## Ba7Ir6O19(111) surface (C2/m)
r2SCAN results
surface energy γ: 0.84 J/m^2

## RbRuS2(010) surface (C2/c)
r2SCAN results
surface energy γ: 0.14 J/m^2

## Ba4Fe4O11(012) surface (P1)
r2SCAN results
remark: may be polar
surface energy γ: 0.91 J/m^2

## Ti3PtC(031) surface (Imma)
r2SCAN results
surface energy γ: 2.57 J/m^2